Calculated properties

1. amorphous InGaZnO4, In atom (bonded to 5 O; 2.63 Å from the defect) at an O vacancy holding two H (charge 0; as one H on metal and a hydroxyl; the missing O was bonded to 3 In; nearest metals In at 2.0 Å, In at 2.1 Å, In at 2.3 Å, Zn at 3.0 Å and Zn at 3.2 Å): r2SCAN (remark: not checked against measurements; a learned potential made the glass; it may ionize in a larger cell; includes a lasting rearrangement of the glass; with the core hole its sign may differ) initial-state ΔBE(In 1s) vs. the In mean in the defect-free film 0.36 eV, ΔEB(In 1s, initial state) with respect to the same site in the defect-free cell 0.10 eV